Within r²SCAN+rVV10, the etch step NF3(g) → F (on 1 Mg) + NF2 (on 3 Mg and 1 O), with the surface's O-Mg and Mg-O parted (NF3 breaking its N-F bond) on unpassivated MgO(100) surface (A_cell = 1.41 nm²) (remark: charges from the smooth valence density) is found to have a total Bader charge of the atoms that came from the gas (at the transition state) of -0.48 e and a total Bader charge of the atoms that came from the gas (with the products adsorbed) of -1.00 e.
Within r²SCAN+rVV10, the reaction Ta(NMe2)5 → Ta(NMe2)4* + NMe2* (dissociative adsorption) on bare (0001) face of low quartz (SiO2) terminated by siloxane groups (A_cell = 1.44 nm²) (remark: charges from the smooth valence density) is found to have a total Bader charge of the atoms that came from the gas (at the transition state) of 0.09 e.